Calculated properties

crystal; system; theory; remark; result
the gas-phase abstraction W(CH3)6 + O → W(CH2)(CH3)5 + OH; -; ωB97X-D3(BJ); -; "new O–H bond length in the second product 0.98 Å; O–H Mayer bond order in the second product (new bond) 0.99; Hirshfeld atomic charge of O in the second reaction product -0.17 e"
reactant complex for gas-phase oxidative addition of CH3OH to RuCl2(CO)2 to give RuH(CH3O)Cl2(CO)2; singlet; ωB97X-D3(BJ); -; "scissile O–H bond distance 0.97 Å; Mayer bond order for the oxygen–hydrogen bond that undergoes cleavage in the reaction 0.92; d(Ru–O) for the bond formed by the reaction 2.12 Å; Mayer bond order of the Ru–O bond formed in the reaction 0.31; d(Ru–H) for the bond formed by the reaction 2.55 Å; Mayer bond order of the Ru–H bond formed in the reaction 0.00"
oxidative addition RuCl4(g) + H2O(g) → RuH(OH)Cl4(g); -; ωB97X-V; "a structure keeps a stray imaginary mode; spin-contaminated; a species has a lower, rearranged form; the path may end in a higher isomer of the product"; "oxygen–hydrogen distance across the broken bond in the product 3.94 Å; Mayer bond order of the broken O-H bond in the product 0.03; d(Ru–O) of the new bond in the product 2.40 Å; Mayer bond order between the newly bonded Ru and O atoms in the product 0.24; d(Ru–H) of the new bond in the product 1.55 Å; Mayer bond order between the newly bonded Ru and H atoms in the product 0.89"
reactant complex of the gas-phase oxidative addition Cu(acac) + H2O → CuH(acac)(OH); "singlet; acac: acetylacetonate"; ωB97X-D3(BJ); -; "scissile O–H bond distance 0.98 Å; Mayer bond order for the oxygen–hydrogen bond that undergoes cleavage in the reaction 0.95; d(Cu–O) for the bond formed by the reaction 2.03 Å; Mayer bond order of the Cu–O bond formed in the reaction 0.38; d(Cu–H) for the bond formed by the reaction 2.28 Å; Mayer bond order of the Cu–H bond formed in the reaction 0.00"
transition state of the gas-phase oxidative addition Ru(CH3)Cp(CO) + CH3OH → RuH(CH3O)(CH3)Cp(CO); singlet path; ωB97X-D3(BJ); -; "distance between the O and H atoms of the bond being broken 1.52 Å; MBO(O–H) for the breaking bond 0.21; interatomic distance R(Ru-O) of the incipient bond 2.10 Å; Ru–O Mayer bond order (forming bond) 0.56; interatomic distance R(Ru-H) of the incipient bond 1.58 Å; Ru–H Mayer bond order (forming bond) 0.66"
gas-phase transition state leading from MoBr4 and CH3OH to the oxidative-addition product MoH(CH3O)Br4; singlet path; ωB97X-D3(BJ); spin-contaminated; "distance between the O and H atoms of the bond being broken 1.56 Å; MBO(O–H) for the breaking bond 0.14; interatomic distance R(Mo-O) of the incipient bond 2.03 Å; Mo–O Mayer bond order (forming bond) 0.76; interatomic distance R(Mo-H) of the incipient bond 1.64 Å; Mo–H Mayer bond order (forming bond) 0.70"